Simulation summary

crystal; space group; case; functional; remark; result
clean tantalum (110) surface; -; ordered monolayer of the phosphonic acid C6H7O3P (R-PO(OH)2 → RPO3* + H2, R = phenyl), 4.35 molecules per square nanometre, with 2 in the computational cell; BEEF-vdW on rev-vdW-DF2 geometries; not checked against measurements; "reaction energy per molecule relative to the uncoated surface and gas-phase molecules (negative = favorable) -3.86 eV; work function Φ of the uncoated substrate 5.01 eV"
single Ag adatom at a type-A step edge (square microfacet) of Hf(0001); -; -; transition-state theory on RPBE with PBEsol's prefactor; "the same calculation in r2SCAN+rVV10 missed its lab check on barriers; the slab's magnetism may be an artefact"; "per-path rate constant for interlayer hopping down the step at 25 °C 96000 s⁻¹; per-path rate constant for interlayer hopping down the step at 100 °C 2.7e+06 s⁻¹; per-path rate constant for interlayer hopping down the step at 250 °C 1.2e+08 s⁻¹; per-path rate constant for interlayer hopping down the step at 400 °C 9.6e+08 s⁻¹"
zinc blende GaAs; #216; Pd on the Ga site (Pd_{Ga}), spin magnetic moments of 3 and 2 μB in charge states 0 and -1, respectively; DD-r2SCAN + one-dimensional multiphonon theory with HSE06 coupling; "the spin is unsure; from an extrapolated curve; other routes probably dominate; such values missed their lab check badly, and real capture can be far faster"; "electron capture cross section by direct multiphonon emission at room temperature for the defect in charge state 0 1.7e-24 cm²; hole capture cross section by direct multiphonon emission at room temperature for the defect in charge state -1 3.1e-19 cm²"
a-InGaZnO4 (cooling rate 270 K/ps); -; "O atom (neighbours Zn at 2.09 Å (which has 4 O), In at 2.11 Å (5 O), In at 2.19 Å (6 O), In at 2.22 Å (5 O); 2.65 Å from the defect) at an O vacancy (charge 0; the missing O was bonded to 2 In and 1 Ga; nearest metals Ga at 1.7 Å, In at 2.0 Å, In at 2.5 Å, Zn at 2.9 Å and In at 3.0 Å), broadening = 1 eV, energy calibrated to expt. ZnO peak"; LAK with a full core hole on r2SCAN geometries; "not checked against measurements; a learned potential made the glass"; "O K-edge absorption intensity at the top of peak 1 of 4 (as a cross section) 0.70 Mb; σ_abs at O K-edge peak 2 of 4 0.82 Mb; photoabsorption cross-section σ at the 3rd of 4 O K-edge peaks 0.77 Mb; σ_peak (O K-edge, peak 4 of 4) 0.74 Mb"